When Sr5Sn2N6 in C2/c is calculated with HSE, the calculated minimum direct band gap is 2.14 eV, the bandgap calculated with spin–orbit coupling (SOC) is 2.14 eV, the theoretical density is 5.04 g/cc and the decomposition energy (negative if stable) is 125 meV atom⁻¹.

We ran r2SCAN+U on Gd2Ni2O5 in Ima2 and found that its calculated minimum direct band gap is 1.65 eV and its bandgap calculated with spin–orbit coupling (SOC) is 1.60 eV.

We ran HSE on PbSnO4 in P2/c and found that its calculated minimum direct band gap is 1.38 eV and its bandgap calculated with spin–orbit coupling (SOC) is 1.40 eV.

We ran r²SCAN on Ac2RuO6 in P212121 and found that its calculated minimum direct band gap is 0.49 eV.

When hexagonal InGaO3 in P63/mmc is calculated with HSE, the calculated minimum direct band gap is 3.51 eV and the bandgap calculated with spin–orbit coupling (SOC) is 3.28 eV. In experiments on InGaO3 (β-Ga2O3 type, C2/m), the band gap is 3.3 eV (approximate).

We ran HSE on YInSe3 in Pnma and found that its calculated minimum direct band gap is 1.36 eV, its bandgap calculated with spin–orbit coupling (SOC) is 1.21 eV, its theoretical density is 6.09 g/cc and its decomposition energy (negative if stable) is 121 meV atom⁻¹.

When α-gadolinium molybdate is calculated with HSE, the calculated minimum direct band gap is 4.70 eV and the bandgap calculated with spin–orbit coupling (SOC) is 4.69 eV.

When K2Zn4Mn2Si4O15 in Imm2 is calculated with HSE, the calculated minimum direct band gap is 3.20 eV, the theoretical density is 3.57 g/cc and the decomposition energy (negative if stable) is 3 meV atom⁻¹.